An Ag atom occupying a Pt lattice site (site 1 of 5) in NbPt$_{12}$Zn$_3$ (P4/mmm) (site fraction 1/24) was studied in PET-MAD-S 1.6 (machine-learned potential), where its ΔE$_{sub}$ equals 1.6 eV.

Within hybrid DFT (HSE06), a Bi atom occupying a Sn lattice site in MgLaSn (P6$_3$/mmc) (site fraction 1/12) (remark: doubtful: it includes the strain energy of another functional's geometry) is found to have a ΔE$_{sub}$ of -0.2 eV.

Within optB86b-vdW, an As atom occupying a Si lattice site in MoIrSi (Pnma) (site fraction 1/8) (remark: doubtful: it includes the strain energy of another functional's geometry) is found to have a ΔE$_{sub}$ of 1.2 eV.

Within DFT (PBEsol), As substituting for S (site 3 of 3) in Gd2S3 (Pnma) (1 in 24) is found to have a ΔE$_{sub}$ of 2.8 eV.

A Cr atom occupying a Mo lattice site in MoN (P3m1) (site fraction 1/18) was studied in DFT (r2SCAN), where its ΔE$_{sub}$ equals -0.6 eV.

A Sb atom occupying an As lattice site (site 1 of 2) in In$_6$GaP$_5$As$_2$ (Cm) (site fraction 1/6) was studied in DFT (r2SCAN), where its ΔE$_{sub}$ equals 0.7 eV.

Within hybrid DFT (HSE06), Pd substituting for P (site 1 of 4) in β-ZnP2 (P21/c) (1 in 32) is found to have a ΔE$_{sub}$ of 1.5 eV.

Within DFT (r2SCAN), a Zn atom occupying an Ag lattice site (8-fold site) in Mg$_5$Ag$_4$Cu (P4/mmm) (site fraction 1/16) is found to have a ΔE$_{sub}$ of 0.2 eV.

Within DFT (r2SCAN), a Li atom occupying an In lattice site (11-fold site) in Pt$_2$In$_3$ (P$\bar{3}$m1) (site fraction 1/18) (remark: doubtful) is found to have a ΔE$_{sub}$ of -0.3 eV.

A Ta atom occupying a Ti lattice site in γ-TiAl (P4/mmm) (site fraction 1/16) was studied in hybrid DFT (HSE06), where its ΔE$_{sub}$ equals 0.2 eV.

Within DFT (r2SCAN), a Hg atom occupying a Ga lattice site (9-fold site) in YPd$_6$Ga$_4$ (P$\bar{6}$m2) (site fraction 1/12) is found to have a ΔE$_{sub}$ of 2.0 eV.

A Se atom occupying a S lattice site (site 3 of 4) in Ca$_2$GeS$_4$ (P2$_1$) (site fraction 1/16) was studied in r²SCAN+D3(BJ), where its ΔE$_{sub}$ equals 0.4 eV.

A Mg atom occupying a Ca lattice site in CaYS$_2$ (R$\bar{3}$m) (site fraction 1/7) was studied in r²SCAN+rVV10 (remark: doubtful: it includes the strain energy of another functional's geometry), where its ΔE$_{sub}$ equals 2.1 eV.

Within MS-B86bl, a Cl atom occupying a S lattice site (next to 2 Mo and 1 V) in ZrMo$_2$VS$_8$ (Pmm2) (site fraction 1/16) (remark: doubtful: it includes the strain energy of another functional's geometry) is found to have a ΔE$_{sub}$ of -0.3 eV.

An As atom occupying a Te lattice site in HfSnS$_2$Te$_2$ (Imma) (site fraction 1/8) was studied in PET-OMAD-S (machine-learned potential), where its ΔE$_{sub}$ equals 1.0 eV.

Within hybrid DFT (HSE06), a Mn atom occupying a Ru lattice site in RuCo$_2$NiAl$_4$ (P4/mmm) (site fraction 1/4) (remark: doubtful: the cells may be in different spin or electronic states, so their differences needn't come from the stated change) is found to have a ΔE$_{sub}$ of -0.3 eV.

Within hybrid DFT (HSE06), a Ti atom occupying a Sc lattice site in cryolite-type Na$_3$ScF$_6$ (site fraction 1/4) (remark: doubtful: it includes the strain energy of another functional's geometry) is found to have a ΔE$_{sub}$ of 2.0 eV.

A Sn atom occupying an Al lattice site (site 1 of 3) in InGa$_4$Al$_3$As$_8$ (Pm) (site fraction 1/6) was studied in PBEsol+D3(BJ) (remark: doubtful: it includes the strain energy of another functional's geometry), where its ΔE$_{sub}$ equals 1.4 eV.

Within r²SCAN+rVV10, a Mo atom occupying a Si lattice site in stannite Cu$_2$ZnSiTe$_4$ (site fraction 1/5) is found to have a ΔE$_{sub}$ of 1.2 eV.

A Cd atom occupying an Au lattice site (14-fold site) in Au$_8$Cu$_4$Bi (C2/m) (site fraction 1/16) was studied in DFT (PBEsol), where its ΔE$_{sub}$ equals -0.4 eV.

Within DFT (LDA), a Cd atom occupying a Sr lattice site in tetragonal SrHfO$_3$ (I4/mcm) (site fraction 1/8) (remark: doubtful: it includes the strain energy of another functional's geometry) is found to have a ΔE$_{sub}$ of 5.1 eV.

Within mBEEF, a W atom occupying a Cu lattice site in wurtzite-stannite MgCu$_2$SiS$_4$ (site fraction 1/8) (remark: doubtful: it includes the strain energy of another functional's geometry) is found to have a ΔE$_{sub}$ of 5.4 eV.

Within optPBE-vdW, a Sb atom occupying a Te lattice site (site 1 of 2) in Ag$_2$Ga$_2$STe$_3$ (C2) (site fraction 1/12) (remark: doubtful: it includes the strain energy of another functional's geometry) is found to have a ΔE$_{sub}$ of 1.0 eV.

A Ca atom occupying a Mg lattice site in beta-Mg$_2$Si (site fraction 1/16) was studied in PET-OMAD-S (machine-learned potential), where its ΔE$_{sub}$ equals -0.2 eV.

A Hf atom occupying a Nb lattice site in Nb$_2$CSi (P6$_3$/mmc) (site fraction 1/16) was studied in DFT (PBEsol), where its ΔE$_{sub}$ equals -0.3 eV.

Within DFT (r2SCAN), a Cu atom occupying a Zn lattice site in Hf$_3$Pd$_3$Zn$_2$ (P6$_3$/mcm) (site fraction 1/8) is found to have a ΔE$_{sub}$ of 0.5 eV.

Within DFT (r2SCAN), a Pb atom occupying a Sb lattice site in Ti$_6$CSb (R$\bar{3}$) (site fraction 1/4) is found to have a ΔE$_{sub}$ of 1.2 eV.

Within hybrid DFT (HSE06), a Se atom occupying a Sb lattice site (site 3 of 3) in Ga$_4$AlAs$_2$Sb$_3$ (Cm) (site fraction 1/9) (remark: doubtful: it includes the strain energy of another functional's geometry) is found to have a ΔE$_{sub}$ of 0.2 eV.

An Ir atom occupying a Cd lattice site in stannite-type Cu$_2$CdSiTe$_4$ (site fraction 1/4) was studied in hybrid DFT (HSE06) (remark: doubtful: it includes the strain energy of another functional's geometry), where its ΔE$_{sub}$ equals 2.5 eV.

Within DFT (r2SCAN), a Ti atom occupying a vanadium lattice site (next to 8 Pd and 4 V) in V$_3$Pd$_5$ (Cmmm) (site fraction 1/12) is found to have a ΔE$_{sub}$ of -0.5 eV.

A Ga atom occupying an Al lattice site in ZrNiCuAl (F$\bar{4}$3m) (site fraction 1/8) was studied in MACE-MPA-0 (machine-learned potential), where its ΔE$_{sub}$ equals 0.2 eV.

Mo substituting for In in wurtzite InN (P63mc) (1 in 18) was studied in PET-OMat-S (machine-learned potential), where its ΔE$_{sub}$ equals 0.6 eV.